DFT results

Compound & Symmetry & Method & Bulk modulus K [GPa] \\
\hline
SrAgAsO4 & Cmcm & PET-OMat-S (machine-learned potential) & 74 \\